monoclinic ZrO2 in P2_1/c, monoclinic, vanadium dopant on a Zr site, charge -1, spin 1, about C1 symmetry | DD-PBE0 on HSE06 geometries | summed spin population Σρ(O): 0.09 electrons | summed spin population Σρ(V): 1.89 electrons | summed spin population Σρ(Zr): 0.02 electrons
zircon-type ZrSiO4, vacancy–vacancy defect pair (V_O–V_O), charge +1, spin 1/2, about C2v symmetry | DD-PBE0 on HSE06 geometries | summed spin population Σρ(O): 0.27 electrons | summed spin population Σρ(Si): 0.37 electrons | summed spin population Σρ(Zr): 0.36 electrons
low quartz (SiO2), S–Sn defect pair (S_O–Sn_Si), charge +1, spin 1/2, about C1 symmetry | PBEsol on HSE06 geometries | summed spin population Σρ(O): 0.28 electrons | summed spin population Σρ(S): 0.72 electrons | summed spin population Σρ(Si): 0.00 electrons | summed spin population Σρ(Sn): 0.00 electrons
rutile TiO2, Os dopant on a Ti site (Os_Ti), charge -1, spin 1/2, about C2h symmetry | DD-PBE0 on HSE06 geometries | summed spin population Σρ(O): 0.23 electrons | summed spin population Σρ(Os): 0.75 electrons | summed spin population Σρ(Ti): 0.02 electrons
tetragonal SrTiO3, Tc dopant on a Ti site (Tc_Ti), charge 0, spin 3/2, about C1 symmetry | PBEsol on HSE06 geometries (remark: some of the distortion may be the host's own) | summed spin population Σρ(O): 0.77 electrons | summed spin population Σρ(Sr): 0.03 electrons | summed spin population Σρ(Tc): 1.83 electrons | summed spin population Σρ(Ti): 0.37 electrons
wurtzite ZnO, Te dopant on an O site (Te_O), charge +1, spin 1/2, about C1 symmetry | PBEsol on HSE06 geometries | summed spin population Σρ(O): 0.43 electrons | summed spin population Σρ(Te): 0.40 electrons | summed spin population Σρ(Zn): 0.17 electrons